First-principles data

* α-AlF3 (01-12) surface with one additional AlF3 unit on it, reaction Al(NMe3)* + NMe3(g) → Al(NMe3)2* at the added Al atom (originally bonded to 5 F), 1.92 nm² surface cell: RPBE//r²SCAN+rVV10 (remark: not checked against measurements; a state may be metastable) reaction energy for uptake of the ligand 0.31 eV
* Mo(110) (clean surface), tricarbonyl(cycloheptatriene)molybdenum adsorbed on a full inhibitor layer of pyridine (bound by pyridine → C5H4N* + ½ H2; 4.6 per nm²), less one molecule per cell,, 1.54 nm² supercell: r²SCAN+rVV10 (remark: not checked against measurements) E_ads of the molecule (negative = bound) -0.84 eV
* low-quartz SiO2 (0001) surface capped with F at 9.7 atoms per nm², etch step (*O)2SiF2 + CF4(g) → (*O)SiF3 + *OCF3 (CF4 breaking the Si-O back bond), 1.44 nm² surface cell: r²SCAN+rVV10 (remark: charges from the smooth valence density) total Bader charge of the gas-derived atoms at the transition state -0.05 e, net charge of the gas-derived atoms from Bader analysis of the adsorbed product state -0.26 e
* low-density amorphous InGaZnO4 (5.24 g/cm³), metal atom (of those within 4 Å) whose 1s level changes most at an O vacancy (charge +2): r²SCAN ΔSCF (remark: not checked against measurements; a learned potential made the glass; some sites include a lasting rearrangement of the glass) site-to-site variation (1σ) in the Ga 2p core-level shift across the 7 sites where the atom in question is Ga 0.66 eV